DFT results

- BaInNdO4 in P2_1/c: r2SCAN Ba 5p orbital occupancy per atom 5.9, centre of gravity of the occupied Ba 5p states with respect to the top of the valence band -10.76 eV, Nd 5d orbital occupancy per atom 1.3, centre of gravity of the occupied Nd 5d states with respect to the top of the valence band -2.11 eV, In 5s orbital occupancy per atom 0.5, centre of gravity of the occupied In 5s states with respect to the top of the valence band -4.80 eV
- Au3Ca2Si in Pmm2: r2SCAN Au 5d orbital occupancy per atom 9.8, normalized first moment of the occupied Au 5d projected density of states about EF -4.81 eV, Si 3p orbital occupancy per atom 3.5, normalized first moment of the occupied Si 3p projected density of states about EF -2.88 eV
- CaY2BiO6 in R3: r2SCAN basal-plane hole effective mass 28 m0
- BIn2Mg2Rh4 in I4/mmm: r2SCAN (remark: metallic, and in good metals electrons carry most of the heat) bulk-to-shear modulus ratio 2.48, longitudinal wave velocity 5.05 km s⁻¹, vt 2.59 km s⁻¹, average acoustic velocity 2.90 km s⁻¹, characteristic Debye temperature Θ 349 K, κph,min 0.93 W m-1 K-1
- CuMg2Pt in I-4m2: r2SCAN unscreened Drude plasma energy 7.18 eV, lowest bare plasma energy over all polarisations 6.92 eV, lowest plasmon frequency 9.52 eV, plasmonic FOM (−Re ε/Im ε) at 633 nm 1.2, solar absorptivity of the opaque material 30 %, visible light transmission (VLT) through a 10 nm film 42 %
- YGeS in I4/mmm: r2SCAN reflectance dip wavelength 480 nm, reflectance at the dip 31 %
- Hf2InPd2Sb in I-42d: r2SCAN shifted to the HSE06 gap long-wavelength refractive index 4.29, ε∞ 18.4, index of refraction n for 589 nm light 4.74, optical anisotropy Δn in the long-wavelength limit 0.015, birefringence (λ = 589 nm) 0.443, direct optical absorption onset E_onset at 1 μm⁻¹ 0.94 eV
- AsGe2LiO6 in C2/c: r2SCAN VB1–VB2 splitting 0.14 eV
- P2RbS7Sc in C2: r2SCAN+rVV10 E_f -0.99 eV/atom
- MnPt6Y in P4/mmm: r2SCAN ⟨ε2^inter⟩ (800–2500 nm) 39
- Hf2NiP in P2_1/m: r2SCAN color coordinate L* 71, CIELAB red-green coordinate a* 3, colour coordinate b* 3, CIE 1976 a,b chroma 4
- GeInLa3 in Fmmm: r2SCAN μ0M 0.041 T, degree of spin polarisation at the Fermi energy 33 %